DFT results

Q: What does r²SCAN give for Sc2TiCrC4 (scandium titanium chromium carbide) (Immm) (treated as non-magnetic)?
A: The bulk modulus is 208 GPa.

Q: What does r²SCAN give for NaEuS2 (sodium europium sulfide) (R-3m)?
A: The bulk modulus is 42 GPa.

Q: What does r²SCAN give for ReNiB (rhenium nickel boride) (Pnma)?
A: The bulk modulus is 343 GPa.

Q: What does r²SCAN give for Sc6Tl2B (scandium thallium boride) (P-3m1)?
A: The bulk modulus is 67 GPa.